Computed values

pseudomorphic Mo/Ir(110), 2 ML film / r²SCAN+rVV10 / Φ: 3.87 eV / closest film–substrate contact to Ir, first film layer: 2.66 Å / net Bader charge per atom of the first layer: 0.55 e / absolute value of the Hirshfeld-projected spin moment per atom, top layer: 0.00 μ_B / d-band center of the top layer relative to the Fermi level: -0.05 eV
pseudomorphic Co on TiN(111), with a full layer of O in the places of the next N, 3 monolayers / r²SCAN+rVV10 (remark: an idealized termination) / Φ: 4.00 eV / closest film–substrate contact to O, first film layer: 1.96 Å / net Bader charge per atom of the first layer: 0.30 e / absolute value of the Hirshfeld-projected spin moment per atom, top layer: 2.14 μ_B / d-band center of the top layer relative to the Fermi level: -1.92 eV